First-principles data

gas-phase proton-transfer reaction Zn(CH₃)₂ + HI → Zn(CH₃)I + CH₄
functional: transition-state theory with Eckart tunneling on ωB97M-V//ωB97X-D3(BJ)
remark: this method missed its lab check on rates
common logarithm of the limiting high-pressure reaction probability per collision at 100 °C: -8.4
common logarithm of the limiting high-pressure reaction probability per collision at 200 °C: -7.3
common logarithm of the limiting high-pressure reaction probability per collision at 300 °C: -6.6
common logarithm of the limiting high-pressure reaction probability per collision at 400 °C: -6.0

diamond-cubic Ge [Fd3̄m, no. 227], H in an interstitial position (Hᵢ), q = -1, without phonon-carrier scattering
functional: PBEsol (partly with r2SCAN force constants) + T-matrix and Boltzmann transport
remark: the same calculation in r2SCAN missed its lab check on dopants that give free carriers; from a small supercell, whose images affect the defect strongly; the host's gap nearly or wholly closes in this functional; sensitive to a small gap between the defect's levels
defect concentration for a 10% reduction in lattice thermal conductivity at room temperature: 2.4e+19 cm^-3
defect concentration for a 50% reduction in lattice thermal conductivity at room temperature: 4.8e+20 cm^-3

otherwise H-saturated Si(001)(2×1), reaction BH3(g) → BH2* + H* (dissociative adsorption; BH2 goes to the Ge atom and H to the Si atom) at the two atoms of one dimer (bare Si and bare Ge), 2.36 nm² simulation cell
functional: RPBE//r2SCAN+rVV10
remark: not checked against measurements
adsorption energy of the reactant before it reacts (negative values mean binding): -1.41 eV

amorphous 1:3:6 indium-gallium-zinc oxide, O atom (bonded to 4 Zn; to 3 Zn without the defect; 3.35 Å from the defect) at interstitial H (charge -1; as a hydroxyl; nearest metals Zn at 2.5 Å, Ga at 2.5 Å, In at 2.6 Å, Zn at 2.6 Å and Zn at 2.9 Å)
functional: r2SCAN
remark: such values missed their lab check; a learned potential made the glass; metals trap two of the electrons, and in HSE06 such forms are almost never as stable as charge +1; includes a lasting rearrangement of the glass
C_Q (e²qQ/h) of ¹⁷O: -1.84 MHz
asymmetry ηQ of the quadrupole coupling tensor: 0.48